DFT results

α-cristobalite SiO2(101) surface with 4.9 single silanols/nm², etch step (*O)3SiF + HF(g) → (*O)2SiF2 + *OH (HF breaking the Si-O back bond; biaxially strained by -2%), simulation box with 1.57 nm² in-plane area by HSE06-D3(BJ)//r²SCAN+rVV10 with a ωB97M-V cluster correction (remark: not checked against measurements) => binding energy of the reactant to the surface (negative if bound) -0.63 eV, product energy minus the sum of the isolated reactant energies 0.21 eV
otherwise Cl-saturated Ge(001)(2×1), reaction SnH4(g) → SnH3* + H* (dissociative adsorption) at the two atoms of one dimer (bare Ge and bare Ge), slab model with a 2.56 nm² lateral cell by rev-vdW-DF2//r²SCAN+rVV10 (remark: not checked against measurements) => binding energy before reaction (negative if bound) -0.79 eV, reaction energy with the separated reactants as the zero of energy, to the product -1.70 eV
Si(111):H (1 H per top Si), etch step (*Si)3SiI + HI(g) → (*Si)2SiI2 + *SiH (HI breaking the Si-Si back bond), simulation box with 1.15 nm² in-plane area by HSE06-D3(BJ)//r²SCAN+rVV10 with a ωB97M-V cluster correction (remark: not checked against measurements) => binding energy of the reactant to the surface (negative if bound) -0.24 eV, product energy minus the sum of the isolated reactant energies 0.59 eV